DFT results

cubic Nb3Ru (space group Fm-3m, #225) | HISS (remark: doubtful: it includes the strain energy of another functional's geometry) | energy per atom referenced to the P4/mmm structure 46.19 meV per atom
CuNb3O8 (space group C2/c) | GGA-PBEsol (remark: doubtful) | direction-averaged optical dielectric constant 10.49 | zero-frequency electronic refractive index (directional average) 3.239